lithium tetrathiophosphate (Li₃PS₄) [I4̄2m, No. 121] by TASK (remark: doubtful) -> conduction-band effective mass 1.83 m_e
NiCuAl4 [P-3m1], (10-10) surface, 4.9 Å film by r2SCAN -> mean density of states in a window of roughly ±0.2 eV centred on EF 0.439 states/eV per atom
Pb₂GeBr₆ [P3̄1m, No. 162], antimony atom occupying a lead lattice site, 1 of 6 replaced by MS-B86bl (remark: doubtful: it includes the strain energy of another functional's geometry) -> substitutional energy 2.53 eV
Fe5PtPd4 [P4/mmm] by HSE06 -> net spin moment 1.81 μ_B/atom
Ga₅Al₂As₃Sb₄ [Imm2, No. 44] by HSE06 -> calculated maximum gap around the Fermi energy 0.702 eV, calculated E_gap (HOMO-LUMO) 0.702 eV
La₃Rh₂CuIn₃ [P31m, No. 157], neutral antisite lanthanum on the indium sublattice, supercell of 27 atoms by r2SCAN -> avg. 1NN radial relaxation around the defect (+ outward, − inward) 0.076 Å, maximum atomic displacement in the host lattice 0.226 Å
SrCa₂YPt [P2/m, No. 10], tungsten atom occupying a strontium lattice site, 1 of 6 replaced by r2SCAN (remark: doubtful: it includes the strain energy of another functional's geometry) -> substitutional energy 4.66 eV
MgY₆Ru₅ [C2/m, No. 12], silver atom occupying a ruthenium lattice site (site 3 of 3), 1 of 10 replaced by HSE06 -> mean density of states in a window of roughly ±0.4 eV centred on EF 0.419 states/eV per atom
Pd₃AgCu₂ [P4/mmm, No. 123], neutral palladium monovacancy (8-fold site), supercell of 24 atoms by rev-vdW-DF2 (remark: doubtful) -> mean density of states in a window of roughly ±0.4 eV centred on EF 0.939 states/eV per atom
Mn2Al3Ga3 [C222] by r2SCAN -> volume 14.8 Å³ per atom
BaMnN₃ [Cmcm, No. 63], (100) surface, 6.2-Å-thick slab by r2SCAN (remark: doubtful: the cells may differ in a second way, such as a distortion that only some of them made, so their differences needn't come from the stated change) -> electron work function 2.79 eV
LaYCo4 [Pmmm], Ni substituting for Co (site 2 of 2), 1 in 16 by PBEsol -> lattice parameter along the a axis 3.840 Å, b-axis length 4.062 Å, lattice constant c 6.683 Å, doped-site bond distance d_avg, averaged over the 3 nearest neighbours 2.307 Å, per-atom volume change ΔV/V0 -0.066 %
SrNiGa₃ [I4mm, No. 107] by PBEsol -> volume 18.7 Å³ per atom
Ba₂MgF₆ [I4/mmm, No. 139] by PBEsol -> bulk modulus B0 65 GPa
Y₂CI₂ [P3̄m1, No. 164], free-standing 2D crystal, 1-layer slab by HSE12s+SOC -> electron affinity (EA) 4.48 eV
ScRhCu2 [I4/mmm], (100) surface, 5.5 Å film by HSE06 (remark: doubtful: it includes the strain energy of another functional's geometry) -> E_surf 1.95 J m⁻²
LuTlPo₂ [R3̄m, No. 166], (112̄0) surface, 6.6-Å-thick slab by HSE06 -> ionization energy 4.45 eV
thortveitite-type Ca2As2O7 [C2/m] by HISS -> calculated bandgap 6.85 eV
CdS [Cm], In substituting for Cd (site 6 of 6), 1 in 18 by PET-MAD-S 1.6 (machine-learned potential) -> substitutional energy 0.33 eV
K₃Na₃Nb₈P₅O₃₅ [R32, No. 155], chlorine atom occupying an oxygen lattice site (site 6 of 7), 1 of 35 replaced by PBEsol -> substitutional energy 3.59 eV
calcium nickel nitride (CaNiN) [P4₂/mmc, No. 131], phosphorus atom occupying a nitrogen lattice site, 1 of 8 replaced by PET-MAD-S 1.6 (machine-learned potential) -> substitutional energy 1.51 eV
CsCuF3 [P4/mbm], (100) surface, 9.7 Å film by PBEsol (remark: doubtful) -> electron work function 5.75 eV
double perovskite Ba₂CdWO₆, lithium atom occupying a cadmium lattice site, 1 of 4 replaced by LDA (remark: doubtful: it includes the strain energy of another functional's geometry) -> substitutional energy -0.17 eV
CaAgF₄ [C2/c, No. 15], neutral silver monovacancy, supercell of 24 atoms by PBEsol -> M_tot per cell 1 μ_B, largest atomic spin magnetic moment 0.251 μ_B
ZrPd2Ag [P4/mmm], (110) surface, 4.8 Å film by SevenNet-0 (machine-learned potential) -> E_surf 1.04 J m⁻²
Rh₂Ni₃ [Immm, No. 71], (001) surface, 6.4-Å-thick slab by HSE12s -> net spin moment 1.18 μ_B/atom
AgCu₈ [R3̄, No. 148], (0001) surface, 6.3-Å-thick slab by PET-OMAD-S (machine-learned potential) -> E_surf 1.70 J m⁻²
Ge4S2SeTe [P21/m], (010) surface, 7.8 Å film by r2SCAN (remark: doubtful: it includes the strain energy of another functional's geometry) -> E_surf 0.08 J m⁻²
Nb3In [Pm-3n], Au substituting for In, 12.5% Au by rev-vdW-DF2 -> mean density of states in a window of roughly ±0.4 eV centred on EF 1.259 states/eV per atom
YbCuBi [P63mc], (10-10) surface, 7.9 Å film by r2SCAN -> E_surf 1.00 J m⁻²
zinc telluride (ZnTe) [Pmmn, No. 59], (010) surface, 13.2-Å-thick slab by HSE06 -> ionization energy 5.60 eV; vs experiment: ZnTe (phase not stated): ionisation energy 5.76 eV (photothreshold)
VWGe4 [P4/mmm], (101) surface, 9.1 Å film by r²SCAN+rVV10 -> electron work function 4.99 eV